Within r²SCAN, the recoil ejection of Cl from the surface of initially bare Si(100), with buckled dimers (p(2×2)), then modified (added Cl: 13.5 per nm²) (kick along the outward normal to the Cl atom, which has 1 Cl-Si bond to the surface and is outermost, 1.18 nm² cell at 0 K) (remark: Bader's method divides the host's own bonds unreliably) is found to have an average net atomic charge (Bader) per Si atom bonded to it before the recoil is applied of 2.17 e.